Simulation summary

With HSE06 hybrid DFT, we obtain for CdY2ScC (P4/mmm, #123) a volume per atom of 22.3 Å3/atom.

With DFT-LDA, we obtain for Zn4S2SeTe (I-42m, #121) a volume per atom of 21.5 Å3/atom.